Computed values

DFT-PBEsol gives a free-standing 2D crystal of PbCl2 (lead chloride) a mean 2D Young's modulus of 15.81 N/m. DFT-PBEsol predicts that AlGa3As2P2 [Cmm2] has a frequency of the highest optical mode at Γ in the computed cell of 416.6 cm⁻¹ and an excess enthalpy over a mechanical mixture of P-43m AlGa3P4 and P-43m AlGa3As4 of 7.880 meV per atom. DFT-PBE gives a (010) film of TaW (about 9 Å thick ({110} on the underlying cubic axes), with Nb for the outermost Ta) an average DOS within approximately ±0.2 eV of the Fermi level of 0.768 states/eV per atom. PBE+D3(BJ) gives a free-standing 2D crystal of InSbSTe2 [R3m] (number of layers: 3) (remark: doubtful) a CBM depth below vacuum of 4.82 eV. DFT-PBE predicts that the GaAlN2 (11-20) surface [P3m1] (thickness t = 7.9 Å) has an ionisation energy of 5.69 eV. DFT-PBEsol predicts that Ga2AlAsN2 [Pm] (remark: doubtful: the cells may differ in a second way, such as a distortion that only some of them made, so their differences needn't come from the stated change) has a lattice parameter a of 6.268 angstrom, a cell parameter along the b axis of 3.384 angstrom, a lattice parameter c of 8.532 angstrom and an angle β between the conventional lattice vectors a and c of 92.26 degrees. DFT-PBEsol gives the HfWN2 (11-20) surface [P-6m2] (thickness t = 8.8 Å) an average nearest-neighbor distance of 2.112 angstrom, an extent of the slab's atomic coordinates along the surface normal of 7.465 angstrom and a minimum interatomic distance of 2.002 angstrom. DFT (LDA) predicts that a (0001) slab of NbSi2 (niobium disilicide) (roughly 9 Å in thickness, outermost Nb sites occupied by Ta) has an average DOS within approximately ±0.2 eV of the Fermi level of 0.775 states/eV per atom. HSE06@PBE gives the (100) surface of LiC [Immm] (7.3 Å film) a calculated band gap of 4.83 eV. optB86b-vdW predicts that MoFe2B4 [Immm] has a calculated band gap of 0.00 eV. DFT (LDA) predicts that a free-standing 2D crystal of HfSeTe [P3m1] (number of layers: 5) has a work function of 5.13 eV. DFT-PBEsol predicts that a free-standing 2D crystal of CdGeBr6 has an ionisation energy of 6.92 eV. DFT-PBE gives the (010) surface of NbMoAs2 [P21/m] (3.5 Å film) an average DOS within approximately ±0.2 eV of the Fermi level of 1.287 states/eV per atom. DFT-r2SCAN predicts that the KO3Br (11-20) surface [R3m] (thickness t = 9.1 Å) has a CBM depth below vacuum of 2.06 eV. DFT-PBE gives the NiCoO2 (11-20) surface [R-3m] (thickness t = 5.6 Å) a work function of 4.37 eV. rVV10 gives GeBiSbTe4 [R3m] (remark: doubtful: it includes the strain energy of another functional's geometry) a ΔEf of -0.14 eV atom⁻¹. PET-OMAD-S (machine-learned potential) predicts that HfTa2Nb2C5 [Cm] has a ΔEf of -0.75 eV atom⁻¹. DFT-PBE gives NaAgLi2Se2 [P-4m2] a bulk modulus K of 36 GPa. DFT-HSE06 predicts that Sb substituting for Sn (site 1 of 3) in SnSiC2 [P3m1] (1 in 9) has a calculated largest energy gap near the Fermi level of 1.750 eV and a calculated HOMO-LUMO energy gap ΔEHL of 0.000 eV. vdW-DF2 predicts that the CoPd (10-10) surface [P-3m1] (thickness t = 6.8 Å) has a magnetic moment per atom of 1.05 μB/atom. DFT-PBEsol predicts that HfTi2ZrO8 [P422] (remark: doubtful: the cell and its end members may not have kept one structure) has an excess enthalpy over a mechanical mixture of P-42m Hf3ZrO8 and P-42m Ti3ZrO8 of -44.14 meV per atom. HSE06@PBE predicts that ZnSiN2 [R3m] has a calculated Eg^dir of 2.056 eV. GFN1-xTB (tight binding) gives GeSi4C5 [I-4m2] an average volume per atom of 11.5 Å^3/atom. HSE06@PBE predicts that the Pb7S6Se (110) surface [C2/m] (thickness t = 8.3 Å) has a calculated band gap of 1.77 eV.